Computed values

CsMnN2 (Cmce)
functional: r2SCAN
density of states at the Fermi energy: 0.24 per eV per atom

MnFeRhGa (P-4m2)
functional: r2SCAN
density of states at the Fermi energy: 0.55 per eV per atom

HfVAl (Imma)
functional: r2SCAN
density of states at the Fermi energy: 0.77 per eV per atom

La2Pd3PtSn2 (P3m1)
functional: r2SCAN
density of states at the Fermi energy: 0.60 per eV per atom

Y3Rh2Sn7 (Cmmm)
functional: r2SCAN
density of states at the Fermi energy: 0.47 per eV per atom

YAu8In2 (C2/m)
functional: r2SCAN
density of states at the Fermi energy: 0.30 per eV per atom

VCo8 (I4/mmm)
functional: r2SCAN
density of states at the Fermi energy: 0.64 per eV per atom

MnAu5Bi (P4/mmm)
functional: r2SCAN
density of states at the Fermi energy: 0.35 per eV per atom

CaIn5 (Cmmm)
functional: r2SCAN
density of states at the Fermi energy: 0.40 per eV per atom

SrCu3Zn2 (Cmcm)
functional: r2SCAN
density of states at the Fermi energy: 0.44 per eV per atom

Li3Au3In2 (R3m)
functional: r2SCAN
density of states at the Fermi energy: 0.27 per eV per atom

Rh2FeSi (P4/mmm)
functional: r2SCAN
density of states at the Fermi energy: 0.43 per eV per atom

Au2ZrAl (Fm-3m)
functional: r2SCAN
density of states at the Fermi energy: 0.30 per eV per atom

Ba2Pt3AuBi4 (P-4m2)
functional: r2SCAN+rVV10
density of states at the Fermi energy: 0.47 per eV per atom

SbP2 (C2/m)
functional: r2SCAN+rVV10
density of states at the Fermi energy: 0.091 per eV per atom

Ba3Mg7Pt4 (C2/m)
functional: r2SCAN
density of states at the Fermi energy: 0.41 per eV per atom